Simulation summary

* Zr-Co-Sn compound ZrCoSn in P-62m, no. 189, (11-21) surface: r²SCAN surface energy 1.50 J m-2
* CdZn4Te5 in P3m1: HSE06 V/N 30.3 Å3/atom
* Sr-Ca-Ag compound SrCaAg in P21/c, no. 14: r²SCAN crystallographic density Dx 3.69 g/cm3, energy relative to the most stable decomposition products 12 meV/atom, energy of cohesion 2.45 eV/atom, Fermi-level density of states 0.71 per eV per atom
* rubidium scandium oxide RbScO2 in P63/mmc, no. 194: G₀W₀@r2SCAN (with r2SCAN's spin-orbit coupling added) minimum vertical band gap from one-shot GW with spin-orbit coupling 6.45 eV, calculated minimum direct gap minus fundamental gap from G0W0 with spin-orbit coupling 0.48 eV
* sodium chromium oxide Na4CrO5 in I4, no. 79: r²SCAN incompressibility 51 GPa
* Al2GeS in I-42d, no. 122: r²SCAN incompressibility 69 GPa
* Ti3W in P21/m: r²SCAN shear modulus G 47 GPa, E 127 GPa
* hafnium titanium oxide Hf2TiO6 in P42/mnm, no. 136, compare: mixture: RPBE against the same mixture relaxed again ΔE_RPBE vs. competing-phase mixture 36 meV/atom
* Ru-Sn compound RuSn in P213, no. 198: r²SCAN magnetic moment per atom 0.00 μB/atom
* TiTaSbO6(001) surface in P-1, no. 2: r²SCAN IP 6.25 eV
* copper cadmium gallium sulfide CuCdGaS3 in Cm, no. 8, carriers: holes, per-atom: 0.05: PBEsol superconducting critical temperature Tc at a hole concentration of 0.05 per atom 0.0 K, superconducting Tc from an anisotropic calculation at a hole concentration of 0.05 per atom 0.0 K, electron-phonon coupling constant λ at a doping of 0.05 holes per atom 0.10, logarithmic average phonon frequency ω_log at 0.05 holes per atom 12.4 meV
* ordered Mg0.5Cd0.5Te0.75Se0.25(210) surface in C2, no. 5: r2SCAN+rVV10 surface energy 0.45 J m-2
* Ni20Zn3B6 in Fm-3m: r²SCAN average interband ε2 from 800 to 2500 nm 63.3, average C_abs/V of a small sphere in water (λ = 700–1350 nm) 4.1 μm² per μm³, average C_abs/V of a small sphere in water (λ = 400–700 nm) 19.7 μm² per μm³
* Dy2GeI2 in R-3m: HSE06 (remark: without spin-orbit coupling) valence-band DOS effective mass md* from HSE06 1.44 m_e, valence-band Nv*K* at the HSE06 level 2.8, smallest principal hole effective mass (HSE06) 0.51 m_e, largest principal hole effective mass (HSE06) 3.88 m_e, smallest HSE06-calculated vertical energy distance from the hole band to the next band near the VB edge 0.00 eV, assured hole Fermi surface complexity factor (HSE06) 2.8
* calcium copper oxide CaCu2O3 in Pmmn, no. 59: r2SCAN+U shear modulus G 34 GPa, E 86 GPa
* ordered ZnSn0.5Ge0.5N2 in Pmn21, no. 31: the Wannier-Mott model (on r2SCAN's masses and permittivity) (remark: by the Wannier-Mott model) calculated exciton binding energy included in the optical gap 0.03 eV
* Ca-Zn compound CaZn in Cmcm, no. 63: r²SCAN intermediate principal plasma energy normalized to the largest 0.81, solar absorptivity of a planar surface 25 %, luminous transmittance in daylight (10 nm film) 47.9 %, −ε′/ε″ (555 nm) 1.46, reflectivity at 555 nm 71 %, variation of reflectance R with polarisation at 555 nm 16 points
* Ga2GeSe in I-42d: G₀W₀@r2SCAN (with r2SCAN's spin-orbit coupling added) minimum vertical band gap from one-shot GW with spin-orbit coupling 1.24 eV, calculated minimum direct gap minus fundamental gap from G0W0 with spin-orbit coupling 0.00 eV
* Li5SbO5 in C2/c, no. 15: r²SCAN calculated E_gap 3.91 eV
* silver zirconium fluoride Ag2ZrF7 in Cmcm, no. 63: PBE0 maximum on-site magnetic moment 0.68 Bohr magnetons, magnetization 0.00 T, energy gain of the FM state over the most stable alternative spin configuration -4 meV per magnetic atom
* cadmium indium aluminum selenide CdInAlSe4 in I-4, no. 82: r2SCANh magnetic moment per atom 0.00 μB/atom
* barium tin nitride Ba3Sn2N2 in P21/m, no. 11: PBEsol with the coupling to phonons Sommerfeld coefficient 6.09 mJ/(mol K²)
* Gd-Zn compound GdZn2 in Imma, no. 74: r²SCAN magnetic moment per atom 2.59 μB/atom
* ordered ZnSn0.5Si0.5N2 in Pmn21, no. 31: Boltzmann equation in the hybrid HSE06 proportion of lattice thermal conductivity due to interband phonon tunnelling at room temperature (Boltzmann transport, HSE06) 0.38 %, ratio of largest to smallest principal lattice thermal conductivity at room temperature from the phonon Boltzmann equation at the HSE06 level 1.25, phonon thermal conductivity κph at room temperature in the direction of poorest heat conduction, calculated with HSE06 34.6 W/mK, HSE06-BTE average phonon linewidth normalized by frequency at room temperature 0.68 %, mean phonon thermal conductivity at room temperature from Boltzmann transport with the HSE06 hybrid functional 39.92 W/mK
* Rb2SiS3 in C2/m, temperature: 100: Boltzmann equation in r2SCAN mean κ_lat at T = 100 K obtained by solving the phonon Boltzmann equation with r2SCAN force constants 1.75 W/mK, lowest directional κL at 100 K (r2SCAN, phonon BTE) 1.37 W/mK, lattice thermal conductivity anisotropy ratio κ_max/κ_min at 100 K (BTE, r2SCAN) 1.64, average frequency-normalised phonon linewidth at 100 K (Boltzmann transport, r2SCAN) 1.86 %, wave-like tunneling fraction of the lattice thermal conductivity at 100 K from the Boltzmann transport equation with r2SCAN 3.89 %
* Ti8C2N3 in C2/m, no. 12: r²SCAN formation enthalpy -1.32 eV/atom
* ordered CdTe0.75Se0.25 in Pmm2, no. 25: Boltzmann equation in r2SCAN+rVV10 wave-like tunneling fraction of the lattice thermal conductivity at room temperature from the Boltzmann transport equation with r2SCAN 3.05 %, lattice thermal conductivity anisotropy ratio κ_max/κ_min at room temperature (BTE, r2SCAN) 1.13, lowest directional κL at room temperature (r2SCAN, phonon BTE) 3.47 W/mK, average frequency-normalised phonon linewidth at room temperature (Boltzmann transport, r2SCAN) 3.10 %, average lattice thermal conductivity at room temperature (r2SCAN+rVV10) 3.7 W/mK
* normal spinel magnesium thioindate: r2SCAN+rVV10 calculated E_gap 2.17 eV
* radium gallium nitride Ra3Ga3N5 in C2/c, no. 15: r²SCAN incompressibility 80 GPa
* iron boride Fe3B2 in P4/mbm, no. 127: r2SCAN, with independent particles imaginary part of the film's refractive index at 248 nm 2.05, thin-film refractive index (n) at λ = 248 nm 2.02
* LiGaS2 in Pna21: r²SCAN (remark: without LO-TO splitting) highest phonon wavenumber at q = 0 (without LO–TO splitting) 401 cm-1
* Gd3InO6 in R-3: r²SCAN V/N 15.1 Å3/atom